We ran DFT (r2SCAN) on neodymium hydroxide sulfate (space group #14) and found that its quadrupole coupling size (S) is 2.76 MHz and its highest NQR line (S) is 1.44 MHz.
When ZnIrLa2C (space group #123) is calculated with DFT (r2SCAN), the quadrupole coupling size (Zn) is 9.14 MHz, the highest NQR line (Zn) is 2.74 MHz, the field gradient Vzz (C) is -3.97 ×10²¹ V/m² and the field gradient's asymmetry (C) is 0.00.